First-principles data

With DFT (r2SCAN), we obtain for Ni5RuZn6 in No. 65 an electrons per atom (filled shells, Ni 3d) of 9.1, a band centre from the Fermi level (filled shells, Ni 3d) of -1.73 eV, an electrons per atom (filled shells, Ru 4d) of 8.0, a band centre from the Fermi level (filled shells, Ru 4d) of -2.07 eV, an electrons per atom (filled shells, Zn 3d) of 10 and a band centre from the Fermi level (filled shells, Zn 3d) of -7.31 eV. Calculations on Sc4Ir3Pt in No. 123 with DFT (r2SCAN) yield an electrons per atom (filled shells, Sc 3d) of 1.8, a band centre from the Fermi level (filled shells, Sc 3d) of -3.08 eV, an electrons per atom (filled shells, Ir 5d) of 8.1, a band centre from the Fermi level (filled shells, Ir 5d) of -3.10 eV, an electrons per atom (filled shells, Pt 5d) of 9.0 and a band centre from the Fermi level (filled shells, Pt 5d) of -3.88 eV. Calculations on Ni7B3 in No. 186 with DFT (r2SCAN) yield an electrons per atom (filled shells, Ni 3d) of 8.8, a band centre from the Fermi level (filled shells, Ni 3d) of -2.28 eV, an electrons per atom (filled shells, B 2p) of 2.7 and a band centre from the Fermi level (filled shells, B 2p) of -4.90 eV. Calculations on CoNb2S6 in P-1 with r2SCAN+rVV10 yield an electrons per atom (filled shells, Co 3d) of 7.7, a band centre from the Fermi level (filled shells, Co 3d) of -1.97 eV, an electrons per atom (filled shells, Nb 4d) of 3.9, an electrons per atom (filled shells, S 3p) of 4.4 and a band centre from the Fermi level (filled shells, S 3p) of -3.22 eV. With DFT (r2SCAN), we obtain for MgCd2TeO6 in No. 14 an electrons per atom (filled shells, O 2p) of 5.2 and a band centre from the valence band top (filled shells, O 2p) of -2.28 eV. With r2SCAN+U+rVV10, we obtain for falottaite (MnC2O4·3H2O) an electrons per atom (filled shells, O 2p) of 4.9 and a band centre from the valence band top (filled shells, O 2p) of -4.64 eV. With DFT (r2SCAN), we obtain for CrPd3Cu2 in No. 65 an electrons per atom (filled shells, Cr 3d) of 4.9, a band centre from the Fermi level (filled shells, Cr 3d) of -1.83 eV, an electrons per atom (filled shells, Pd 4d) of 9.4, a band centre from the Fermi level (filled shells, Pd 4d) of -2.92 eV, an electrons per atom (filled shells, Cu 3d) of 9.8 and a band centre from the Fermi level (filled shells, Cu 3d) of -2.22 eV. With DFT (r2SCAN), we obtain for Mg9In2Sn in No. 123 an electrons per atom (filled shells, Sn 5p) of 4.1 and a band centre from the Fermi level (filled shells, Sn 5p) of -2.72 eV.